| formula | case | method | remark | result |
|---|---|---|---|---|
| H₃PO₄-induced Si–O bond rupture in the HSQ model compound SiH₂(OSiH₃)–OSiH₃ in aqueous media | 3 further explicit waters, etchant at 1 mol/L, associative path | ωB97M-V/SMD//B3LYP-D4 | this method missed its lab check | electronic energy of the exit-channel complex relative to the separated-reactant asymptote -33.3 kJ/mol |
| free-standing 1T-PtSe₂ monolayer with an Fe interstitial inside the layer | - | r2SCAN+rVV10 | not checked against measurements | formation enthalpy of the neutral defect with respect to bcc Fe 1.66 eV |
| ScF3(100) at its sixfold site | ligand transfer F* + AlCl(CH3)2 → CH3* + AlFCl(CH3), which hands CH3 to a top Sc atom (originally bonded to 6 F), 1.62 nm² cell | r2SCAN+rVV10 | not checked against measurements | energy of the most stable bound configuration located relative to reactants at infinite separation -2.69 eV; ΔE from the most strongly bound state found to the isolated products 3.38 eV |
| a-InGaZnO₄ (low density, 4.75 g/cc) | Ga atom (bonded to 4 O; 3.22 Å from the defect) at an O vacancy holding two H (charge 0; as two H on metals; the missing O was bonded to 2 In, 1 Ga and 1 Zn; nearest metals In at 2.0 Å, Ga at 2.3 Å, Zn at 2.6 Å, In at 2.6 Å and Zn at 3.5 Å) | HSE06 on r2SCAN geometries | such values missed their lab check; a learned potential made the glass; includes a lasting rearrangement of the glass | C_Q (e²qQ/h) of ⁷¹Ga 20.7 MHz |
| m-HfO₂ | V(Hf)–S(O) pair, charge -1, spin 1/2, on the O site with 3 Hf at a mean 2.08 Å, about C1 symmetry, nucleus: O with 2 Hf at 1.96 to 1.98 Å, 2.37 Å from the atom with the most spin | HSE06 | this charge is never the stable one | p contribution to the site's PAW-sphere spin magnetisation 0.154 electrons |
| near-interface oxygen vacancy in a-ZrO₂/a-SiO₂ | 5.7 Å into the amorphous ZrO2 from interface 2, at a site bonded to 3 Zr, Fermi level at the VBM of amorphous ZrO2, against O2 molecules | r2SCAN | one site in one model; not checked against measurements | formation energy for a defect charge of +1 3.59 eV; formation energy for a defect charge of 0 6.44 eV; formation energy for a defect charge of -1 10.25 eV; formation energy for a defect charge of -2 14.22 eV |
| O-site N near the a-Al₂O₃/a-InGa₃Zn₂O₈ interface | 1.8 Å into the amorphous Al2O3 from interface 1, at a site bonded to 2 Al + 1 Ga, Fermi level at the VBM of amorphous InGa3Zn2O8, against N2 molecules and O2 molecules | HISS | one site in one model; includes a wider rearrangement of the stack; not converged with the cell's size; not checked against measurements | formation energy for a defect charge of +3 -1.57 eV |
| cubic diamond (C) | Ge(C)–B(C) pair, charge 0, C3v symmetry | HSE06 at r2SCAN's lattice | - | ⟨d(B–C)⟩ over 3 C neighbors of the defect B 1.536 Å |
| α-cristobalite SiO₂(101) surface with a single-silanol density of 4.9 nm⁻² | reaction O-GaEt2* + O3 → O-GaEt(OOOEt)* (oxidant's insertion; following O-H* + GaEt3 → O-GaEt2* + C2H6; the grafted Ga is bonded to one O and one OH of the surface), 1.63 nm² cell | r2SCAN+rVV10 | - | Ga-O internuclear distance across the new bond in the optimized product structure 1.86 Å; C-O internuclear distance across the new bond in the optimized product structure 1.43 Å |
| amorphous In-Ga-Zn oxide (In:Ga:Zn = 5:1:3) | In atom (bonded to 5 O; 3.99 Å from the defect) (the higher in coupling of 2 such) at an O vacancy holding two H (charge 0; as two H on metals; the missing O was bonded to 2 In and 2 Zn; nearest metals In at 2.1 Å, Zn at 2.3 Å, In at 2.4 Å, Zn at 2.6 Å and Zn at 3.7 Å) | HSE06 on r2SCAN geometries | such values missed their lab check, which had only other elements; a learned potential made the glass; the sign means little, as η is near 1 | QCC C_Q for In-115 234 MHz |
| the gas-phase ligand exchange InF3 + SiCl(CH3)3 → InClF2 + SiF(CH3)3 | - | PBE0-D3(BJ)//ωB97X-D3(BJ) | not checked against measurements | ΔHr(T = 298 K) -97.6 kJ/mol |
| monoclinic ZrO₂(1̄11) hydroxylated to 4.5 bridged OH groups/nm² | C atom (bonded to 2 H and 2 C; one of 2 alike) of intact adsorbed BuPO3H2, coverage 0.75 per nm² | HSE06 ΔSCF on r2SCAN+rVV10 geometries | its lab check passed, but had no case like this; at best metastable, as a reacted form is lower | C 1s core ionization energy (relative to the vacuum level of the surface with no adsorbate, calibrated using one experimental peak) 290.17 eV |
| 2H-AlN | Oᵢ, net spin 1 μB at charge -1 and 0 μB at charge -2, in a metastable form at charge -2 | HSE06 | one charge is never the lowest (negative U); such values missed their lab check | structural relaxation energy of the q = -1 state from the atomic positions of the q = -2 state 1.53 eV; structural relaxation energy of the q = -2 state from the atomic positions of the q = -1 state 1.80 eV |
| regular Al-O bond near the interface of an amorphous Al₂O₃ film on SnO(001) | 0.4 Å into the amorphous Al2O3 from interface 1, total charge 0, reaction: Al-O + H2 → Al-H + H-O | r2SCAN+rVV10 | one path at one site in one model; an end point may not be fully relaxed; may include a change elsewhere in the stack; the products have a lower arrangement; not checked against measurements | ETS − EFS 0.29 eV; reaction energy 0.02 eV |
| bare β-Ga2O3(010) | surface Ga atom (bonded to 4 O; 0.7 Å below the adsorbate-free surface's top heavy atom) beside reacted AsH3 (split into AsH2 (on Ga) and H (on O)), coverage 0.73 per nm² | PBEsol ΔSCF on r2SCAN+rVV10 geometries | its lab check passed, but had no case like this; the surface is metastable, as it has a lower form; other products may be lower | EB(Ga 2p3/2) − EB(substrate Ga 2p3/2) 0.90 eV |
| CO adsorbed on Si-terminated ZrSi2(021) (axes c < a < b) | - | detailed balance with unit sticking on optB88-vdW//rev-vdW-DF2 | the same calculation in rev-vdW-DF2 missed its lab check on binding energies | lg(k_des/s⁻¹) at T = 200 °C 4.4; lg(k_des/s⁻¹) at T = 300 °C 6.3; lg(k_des/s⁻¹) at T = 400 °C 7.7 |